Computed values

LiVN (space group F-43m) by DFT (r2SCAN) -> ΔEf -0.56 eV/atom
Co₃AuO₆ (space group C2/m) by r2SCAN+U -> ΔEf -0.93 eV/atom
GeTa₂O₇ (space group Pnma) by r2SCAN+rVV10 -> ΔEf -2.71 eV/atom
LaAu₂InO₄ (space group P-1) by DFT (r2SCAN) -> ΔEf -1.73 eV/atom
ScGaN2 (space group Pmn21) by DFT (r2SCAN) -> ΔEf -1.36 eV/atom
GeMo₂N₄ (space group Aea2) by DFT (r2SCAN) -> ΔEf -0.42 eV/atom
AlZr2Se6 (space group Pm) by r2SCAN+rVV10 -> ΔEf -1.31 eV/atom
Ni2FeNbO6 (space group R3) by PBE0 -> ΔEf -1.98 eV/atom
Zr₂Ir₃Pt₃ (space group P4mm) by DFT (r2SCAN) -> ΔEf -0.96 eV/atom
MoGa₂Si (space group P4/nmm) by DFT (r2SCAN) -> ΔEf -0.10 eV/atom
TiPt₅Te₂ (space group I4/mmm) by r2SCAN+rVV10 -> ΔEf -0.65 eV/atom
GeSiSe4 (space group P-42m) by r2SCAN+rVV10 -> ΔEf -0.35 eV/atom
Cu₂PSe₄F (space group P-1) by r2SCAN+rVV10 -> ΔEf -0.54 eV/atom
GaZr2MoN5 (space group P1), no spin by DFT (r2SCAN) -> ΔEf -1.09 eV/atom
Ca₂SCl₂ (space group R-3m) by r2SCAN+rVV10 -> ΔEf -2.66 eV/atom
MgO (space group Pa-3) by DFT (r2SCAN) -> ΔEf -2.62 eV/atom; vs experiment: MgO (Fm-3m): formation enthalpy = -602 kJ/mol (298 K)
MnZn₂Ga₂P₄ (space group Cm) by r2SCAN+rVV10 -> ΔEf -0.37 eV/atom
Mo₂O₃ (space group Fddd) by r2SCAN+U -> ΔEf -1.82 eV/atom
Gd₂VO₅ (space group Cm) by r2SCAN+U -> ΔEf -3.08 eV/atom
BaCoO₂ (space group I-42d) by DFT (r2SCAN) -> ΔEf -1.93 eV/atom
MnS₂ (space group Pnnm) by r2SCAN+rVV10 -> ΔEf -0.65 eV/atom; vs experiment: MnS2 (Pa-3): formation enthalpy = -53.5 kcal/mol (298 K)
NaTlRhMo₂O₃(PO₄)₃ (space group Pmn2₁) by r2SCAN+U -> ΔEf -2.07 eV/atom
V₂SiSe₅ (space group C2/m) by r2SCAN+rVV10 -> ΔEf -0.78 eV/atom
Y₂RuO₆ (space group Pbca) by DFT (r2SCAN) -> ΔEf -2.61 eV/atom
ZrO₂ (space group P-62m) by DFT (r2SCAN) -> ΔEf -3.62 eV/atom; vs experiment: ZrO2 (phase not stated): formation enthalpy = -1096.7 kJ/mol
SrLa₂ZnO₅ (space group C2/m) by DFT (r2SCAN) -> ΔEf -3.05 eV/atom
LiFe₂Al (space group I4/mmm) by DFT (r2SCAN) -> ΔEf 0.02 eV/atom
ScZn2Ga (space group P4/mmm) by DFT (r2SCAN) -> ΔEf -0.40 eV/atom
Be₅B₁₂ (space group R3m) by SCAN -> ΔEf 0.14 eV/atom
U₄Co₃Ni (space group R3m) by DFT (r2SCAN) -> ΔEf -0.22 eV/atom
HfTi₂O₆ (space group Pbcn), no spin by r2SCAN+rVV10 -> ΔEf -3.54 eV/atom
Mg₂GeO₄ (space group Imma) by DFT (r2SCAN) -> ΔEf -2.57 eV/atom